Simulation summary

| compound | symmetry | functional | remark | net magnetic moment [μB per atom] |
|---|---|---|---|---|
| MoCaO3 | P21/m, #11 | r2SCAN+rVV10 | - | 0.00 |
| TiHfSe3 | P-1, #2 | r2SCAN+rVV10 | - | 0.00 |
| MoGe3P5 | P-1, #2 | DFT (r2SCAN) | - | 0.00 |
| ReNiO4 | I41md, #109 | r2SCAN+U | - | 0.17 |
| RbN2 | Immm, #71 | DFT (r2SCAN) | - | 0.00 |
| ZnCd2MgSi4As8 | P-4, #81 | hybrid DFT (HSE06) | - | 0.00 |
| Ag2Sr2O3 | Fdd2, #43 | hybrid DFT (HSE06) | - | 0.00 |
| Hf2GeO2 | P-1, #2 | DFT (r2SCAN) | - | 0.00 |
| Pd3NdH4 | P-421m, #113 | HSE06+D3 | 4f moments left out | 0.00 |
| CdOI2 | I4/mmm, #139 | r2SCAN+rVV10 | - | 0.00 |
| Mo2SiO6 | P21 | DFT (r2SCAN) | - | 0.00 |
| Co2MnMo | Cmcm, #63 | DFT (r2SCAN) | - | 1.72 |
| Bi2SiS5 | P212121, #19 | r2SCAN+rVV10 | - | 0.00 |
| BeB2O4 | Cmc21, #36 | DFT (r2SCAN) | - | 0.00 |
| W4YB | Cm, #8 | DFT (r2SCAN) | the magnetic order is undecided | 0.00 |
| Pb4Pd4CoZr4 | P-42m, #111 | DFT (r2SCAN) | the magnetic order is undecided | 0.08 |
| Mg2(BO3)(OH) | P21 | r2SCAN+rVV10 | - | 0.00 |
| Sb4Te3Se3 | Cm | r2SCAN+rVV10 | - | 0.00 |
| Fe6Sr4O12Te | I-43m, #217 | DFT (r2SCAN) | - | 0.00 |
| SrBr2 | P4/n, #85 | DFT (r2SCAN) | - | 0.00 |
| AlO4N | P63/m, #176 | DFT (r2SCAN) | - | 0.00 |
| Cr2Pd2Pt | I4/mmm | DFT (r2SCAN) | - | 0.00 |
| AlSr2SbO5 | P21/c, #14 | DFT (r2SCAN) | - | 0.00 |
| MgTe | R3m, #160 | r2SCAN+rVV10 | - | 0.00 |
| Sr27Se20S6 | Immm, #71 | r2SCANh | - | 0.00 |
| IrMoO5 | P-1 | r2SCAN+rVV10 | - | 0.14 |
| CoPtGa2O6 | P-31m | r2SCAN+U | the magnetic order is undecided | 0.10 |
| GaIr2Fe6Ge3 | I-4m2, #119 | DFT (r2SCAN) | - | 0.00 |
| Ni4Mn3Mg | P4/mmm, #123 | DFT (r2SCAN) | the magnetic order is undecided | 0.00 |
| TiPtEuTe5 | C2/m, #12 | DFT (r2SCAN) | the magnetic order is undecided | 0.85 |
| Nb2LaO6 | Pnma, #62 | DFT (r2SCAN) | the magnetic order is undecided | 0.03 |
| Sc4Ge4NO2F27 | P1, #1 | r2SCAN+rVV10 | - | 0.00 |